crystal; space group; system; method; result
CdBi2; Pa-3, #205; -; r²SCAN+rVV10; bulk elastic modulus 48 GPa
Y3InTe6; Cmc21, #36; temperature: 900, bands: hse06, carriers: holes, doping: 19; AMSET without the carriers' screening of phonons (r²SCAN's bands fitted to HSE06's, with spin-orbit coupling); "hole mobility at 900 K (AMSET) 8 cm² V⁻¹ s⁻¹; hole mobility μh at 900 K along the second-highest-mobility axis (AMSET) 5 cm² V⁻¹ s⁻¹; polar optical phonon (POP) fraction of intrinsic hole scattering at 900 K 95 %; polar optical phonon scattering rate of holes in the pure crystal at 900 K 266.2 per ps; μh (p = 10¹⁹ cm⁻³, 900 K, AMSET) 8 cm² V⁻¹ s⁻¹; hole conductivity σp from AMSET (10¹⁹ holes/cm³, 900 K) 12 S/cm"
BaNiO2; Cmcm, #63; -; r²SCAN+U; bulk elastic modulus 85 GPa
GaAlF6; C2/m, #12; -; r²SCAN; "D_calc 3.41 g/cm^3; formation energy with respect to competing phases 14 meV/atom; cohesion energy 4.84 eV per atom"